## five-coordinate site of GaF3(01-12), reaction Ga(NMe3)2* + 3 F* → Ga vacancy + GaF3(NMe3)2(g) at a top Ga atom (originally bonded to 5 F), 2.01 nm² cell
ωB97M-V//r2SCAN+rVV10 results
remark: not checked against measurements; a state may be metastable
desorption energy of the etch product: 2.83 eV

## hydroxylated monoclinic HfO2(-111), with 2.3 terminal OH, 2.3 bridging OH and 2.3 H2O per nm², one impact of a neutral 50 eV Ar atom, incident along the normal, on a line that passes 1.16 Å from H 0.2 Å above the top and 1.18 Å from O 0.3 Å below the top, slab at 0 K
r2SCAN molecular dynamics results
remark: one trajectory, not a mean
greatest depth of the Ar (below the host's highest atom, negative above it): 1.97 Å
closest approach of the projectile to any H atom: 1.63 Å
closest approach of the projectile to any Hf atom: 1.69 Å
closest approach of the projectile to any O atom: 1.68 Å

## wurtzite GaN [P63mc], Fe on Ga's site next to Mg on Ga's site, charge 0, spin 2, about Cs symmetry, nucleus: Ga with 4 N at 1.94 to 1.96 Å, 3.21 Å from the atom with the most spin, mean of 2 alike
HSE06 hybrid DFT results
remark: the isotropic part lacks core polarization
isotropic ⁶⁹Ga hyperfine coupling a: 10.1 MHz
axial ⁶⁹Ga hyperfine coupling b (A∥ = a + 2b): 1.38 MHz

## NbP [I41md], free-standing 0.66 nm thick (112) film, 6 atomic layers, unlike faces with the top one Nb-terminated, with 3.4 N atoms/nm² adsorbed in an ordered layer on the top face, 300 K, current along [11-1]
PBEsol + non-self-consistent spin-orbit coupling on rescaled r2SCAN geometries results
remark: not checked against measurements; functionals differ widely on its moments; very sensitive to the Fermi level
ballistic conductance per width: 1.88 G₀/nm
ballistic conductance per cross-sectional area: 0.224 ×10¹⁵ S/m²
ratio to the bulk's ballistic conductance per area: 6.36
ratio to the bulk's conductivity (at the same constant relaxation time): 3.35
ratio to the clean film's ballistic conductance (along the same crystal direction): 0.602

## Ti atom migration along the coincidence-matched Cu(111)/TiN(111) heterointerface with N-terminated TiN, matched at 4:3 surface cells, rotated by 30°, TiN strained by -2.4% and -2.4%
r2SCAN meta-GGA results
remark: this method missed its lab check; an idealized interface
migration barrier of the pair of substitutional Ti and a vacancy on Cu sites (along [-101]): 1.85 eV
migration barrier of the pair of substitutional Ti and a vacancy on Cu sites (along [1-21]): 1.85 eV

## hydroxylated (101) face of α-cristobalite SiO2 with 4.9 OH nm⁻² present as single silanols, band of the bend of OH bonded to Hf and Si (one mode per cell) at the reacting site before the step O-HfCl3* + tBuOH → O-HfCl2(OtBu)* + HCl (earlier: HfCl4 binds at O-H and loses Cl as HCl), 1.6 nm² cell
DFT (PBEsol) results
remark: not checked against measurements
infrared intensity (per cell, field normal to the surface): 82 km/mol

## Ge(111), with one H on each top Ge atom, etch step (*Ge)GeCl3 + Cl2(g) → *GeCl + GeCl4(g) (Cl2 breaking the last Ge-Ge back bond; once the site has reacted with 2 HCl), 1.25 nm² cell
r2SCAN+rVV10 results
remark: may include the relief of strain in an etched pit
length of the new Ge-Cl bond in the product: 2.26 Å

## tantalum carbide (TaC) [#225], Sc diffusion by exchange with a vacancy, on Ta's site, paired with a vacancy of Ta
r2SCAN meta-GGA results
Bader charge of Sc (in the lowest state): 1.70 e
magnetic moment of Sc (in the lowest state): 0 μB
relaxation volume (in the lowest state): -0.9 Å³
shortest Sc-C distance (in the lowest state): 2.26 Å

## diamond (carbon), Zn at a substitutional site, neutral, 2 unpaired electrons
PBEsol (partly with r2SCAN force constants) + T-matrix and Boltzmann transport results
remark: the same calculation in r2SCAN missed its lab check; leaves out scattering by the defect's spin or reorientation; rough, as its spin state depends on the k-points
lattice thermal conductivity at 300 K (1e17 defects/cm³): 2210 W/(m K)
lattice thermal conductivity at 300 K (1e18 defects/cm³): 1880 W/(m K)
lattice thermal conductivity at 300 K (1e19 defects/cm³): 1080 W/(m K)
lattice thermal conductivity at 300 K (1e20 defects/cm³): 286 W/(m K)

## monoclinic zirconia [#14], Hf at the Zr position paired with Nb at the Zr position, charge +1
r2SCAN meta-GGA results
Bader charge of O (one atom 0.9 Å from the defect's centre): -1.34 e
Bader charge of O (one atom 2.1 Å from the defect's centre): -1.23 e
Bader charge of O (one atom 2.2 Å from the defect's centre): -1.30 e
Bader charge of O (one atom 2.4 Å from the defect's centre): -1.26 e
Bader charge of O (one atom 2.7 Å from the defect's centre): -1.30 e
Bader charge of O (mean over 3 atoms 2.9 Å from the defect's centre): -1.34 e

## the gas-phase abstraction Cu(iPr-amd) + Cl → Cu(CH3CH(CH3)NC(CH2)NCH(CH3)CH3) + HCl, iPr-amd: N,N'-diisopropylacetamidinate
PW6B95-D3(BJ)//ωB97X-D3(BJ) results
remark: the same calculation in ωB97M-V missed its lab check on transition metals' reaction enthalpies
reaction enthalpy at 298 K: -31.0 kJ/mol

## amorphous In-Ga-O with In:Ga = 1:2, O atom (bonded to 1 In and 2 Ga; 3.09 Å from the defect) at an O vacancy (charge +2; the missing O was bonded to 2 In and 1 Ga; nearest metals In at 1.6 Å, Ga at 2.6 Å, In at 2.6 Å, Ga at 3.1 Å and Ga at 3.6 Å)
LAK on r2SCAN geometries results
remark: such values missed their lab check; a learned potential made the glass; includes a lasting rearrangement of the glass
quadrupole coupling C_Q of ¹⁷O: 5.81 MHz